tetragonal In2Sb4SnZn (#121) by r2SCAN+rVV10 -> magnetization M 0.00 μB/atom
BiPdSbO6 (P312) by perturbation theory (r2SCAN) -> AMSET input high-frequency relative permittivity 6.9
rhombohedral magnesium hafnate (#161) by r2SCAN -> E_form -3.44 eV per atom
cubic PtY4Zn(110) surface (#216) by r2SCAN -> γ_surf 1.18 J m⁻²
monoclinic BaCrF7 (#14) by HSE06 -> computed band gap E_g 2.10 eV
hexagonal NiUZn (#189) by r2SCAN -> integrated solar absorptance A_sol of an optically flat surface 39 %, visible light transmittance of a film 200 nm thick 0.00 %, Q_LSP (−ε′/ε″) at 555 nm 0.07, R(555 nm) 57 %
Cu2SiS3 (Cmc21) by HSE06 -> ω_max(Γ) in HSE06 without LO-TO splitting 573 cm-1, dS/dΩ of the strongest Raman line within 150–450 cm⁻¹ (HSE06) 995.9 10⁻⁹ per cm and steradian, total Raman dS/dΩ (HSE06, non-LO modes, 150–450 cm⁻¹) 2888.3 10⁻⁹ per cm and steradian, area of the dominant Raman band in the 150–450 cm⁻¹ window normalised to the whole-spectrum area, from the HSE06 hybrid functional 28 %, dominant Raman peak position (HSE06, 150–450 cm⁻¹ window) 341 cm-1
trigonal IO6PbRb (#149) by r2SCAN with independent particles and HSE06's gap, at long wavelengths -> static birefringence Δn (IPA) 0.104, long-wavelength refractive index (IPA) 1.79
tetragonal N2SrTi (#129) by r2SCAN+rVV10 -> magnetization M 0.00 μB/atom
CaCu2SiTeSe3 (Cm) by r2SCAN -> magnetization M 0.00 μB/atom
monoclinic silver(I) tellurite (#14) by G0W0 with the Bethe-Salpeter equation (from r2SCAN) -> lowest direct exciton energy (G0W0+BSE) 2.96 eV, computed electron–hole binding energy counted in the optical gap E_opt 0.34 eV
monoclinic AsPd2Te (#14) by r2SCAN, harmonic -> square root of the one-axis MSD of tellurium atoms at 298 K calculated with the r²SCAN functional 0.0993 Å